Calculated properties

Formula & Symmetry & System & Method & Remark & Result \\
\hline
bare CoSi2(111), ending in a Si-Co-Si trilayer & - & Cl atom (bonded to Si and Co of the surface) of reacted SiH3Cl (split into SiH3 (on Co and Si) and Cl (on Co and Si)), coverage 0.91 per nm² & r²SCAN on r²SCAN+rVV10 geometries & other products may be lower & ground-state partial charge on Cl from Bader analysis -0.67 e; Cl Bader charge (core-hole state, incl. hole charge) -0.09 e; extra electrons in the adsorbate's Bader volumes with the core hole relative to the ground state (overestimate of charge transfer) 0.47 \\
cubic AlSc & Pm$\bar{3}$m & chlorine trapped by the scandium vacancy, Cl coordinated by 1 Al and 4 Sc, one Al atom displaced from its own site onto the Sc sublattice & r2SCAN & - & partial charge on chlorine from Bader analysis -1.15 e; QTAIM atomic basin volume of Cl 20.6 Å3 \\
clean Ru(0001) & - & Cl atom (in AlCl2; bonded to Al, and to Ru of the surface) of reacted AlCl3 (split into AlCl2 (on Ru) and Cl (on Ru)), surface coverage 0.99 nm⁻² & r²SCAN on r²SCAN+rVV10 geometries & other products may be lower & ground-state partial charge on Cl from Bader analysis -0.70 e; Cl Bader charge (core-hole state, incl. hole charge) -0.09 e; extra electrons in the adsorbate's Bader volumes with the core hole relative to the ground state (overestimate of charge transfer) 0.59 \\
bare RuAl(110) & - & Cl atom (bonded to Al, and to Ru of the surface; one of 2 alike) of intact adsorbed AlCl3, coverage 1.00 per nm² & r²SCAN on r²SCAN+rVV10 geometries & at best metastable, as a reacted form is lower & ground-state partial charge on Cl from Bader analysis -0.72 e; Cl Bader charge (core-hole state, incl. hole charge) -0.09 e; extra electrons in the adsorbate's Bader volumes with the core hole relative to the ground state (overestimate of charge transfer) 0.52 \\
clean W(110) & - & Cl atom (bonded to 3 W of the surface) of reacted SiHCl3 (split into Cl2HSi (on W) and Cl (on W)), surface coverage 0.88 nm⁻² & r²SCAN on r²SCAN+rVV10 geometries & other products may be lower & ground-state partial charge on Cl from Bader analysis -0.62 e; Cl Bader charge (core-hole state, incl. hole charge) -0.12 e; extra electrons in the adsorbate's Bader volumes with the core hole relative to the ground state (overestimate of charge transfer) 0.55 \\
Si(100)-(2×1), with one OH and one H on each dimer, and every OH on the same side of the row & - & Cl atom (bonded to Si of the surface; one of 2 alike) of reacted Cl2 (split into 2 × Cl (on Si)), coverage 0.85 per nm² & r²SCAN on r²SCAN+rVV10 geometries & other products may be lower & ground-state partial charge on Cl from Bader analysis -0.77 e; Cl Bader charge (core-hole state, incl. hole charge) -0.03 e; extra electrons in the adsorbate's Bader volumes with the core hole relative to the ground state (overestimate of charge transfer) 0.24 \\
bare β-Si3N4(0001) & - & Cl atom (bonded to Hf) of intact adsorbed HfCl4, coverage 0.67 per nm² & r²SCAN on r²SCAN+rVV10 geometries & the surface is metastable, as it has a lower form; partly dissociated, with a bond stretched by over 18% & ground-state partial charge on Cl from Bader analysis -0.62 e; Cl Bader charge (core-hole state, incl. hole charge) 0.08 e; extra electrons in the adsorbate's Bader volumes with the core hole relative to the ground state (overestimate of charge transfer) 0.33 \\
clean anatase TiO$_{2}$(101) & - & Cl atom (in Cl3Hf; bonded to Hf) of the adsorbed product of the step HfCl4 → HfCl3* + Cl*, surface coverage 0.86 nm⁻² & r²SCAN on r²SCAN+rVV10 geometries & the product may have lower forms & ground-state partial charge on Cl from Bader analysis -0.59 e; Cl Bader charge (core-hole state, incl. hole charge) 0.11 e; extra electrons in the adsorbate's Bader volumes with the core hole relative to the ground state (overestimate of charge transfer) 0.26 \\